Simulation summary

formula & space group & system & method & remark & ballistic conductance [G₀] & ballistic conductance per cross-sectional area [×10¹⁵ S/m²] & ratio to the bulk's ballistic conductance per area & ratio to the bulk's conductivity (at the same constant relaxation time) & share of the ballistic conductance in the majority spin channel [%] \\
\hline
Nb$_{3}$Al (triniobium aluminide) & Pm$\bar{3}$n, #223 & freestanding nanowire (growth direction [110], diameter 0.58 nm), 11 atoms per unit cell, composition Al$_{3}$Nb$_{8}$, T = 300 K, transport along the wire axis & RPBE on rescaled r²SCAN geometries & not checked against measurements; partly reconstructed from the ideal cut; functionals differ widely on its moments; very sensitive to the Fermi level & 0.808 & 0.234 & 0.237 & 0.126 & 61 \\